First-principles data

formula; symmetry; system; method; W-C bond length (most elongated bond of this type) under a shear strain of 14% [angstrom]; W-C bond length (most elongated bond of this type) under a shear strain of 15.5% [angstrom]; W-C bond length (most elongated bond of this type) under a shear strain of 17.5% [angstrom]; W-C bond length (most elongated bond of this type) under a shear strain of 21% [angstrom]
CW; P-6m2; WC structure, sheared on (0001) along [1-100] with a constant superimposed hydrostatic tensile stress of 2 GPa, otherwise relaxed, stress and strain measured from the prestressed state; r2SCAN; 2.439; 2.487; 2.558; 2.678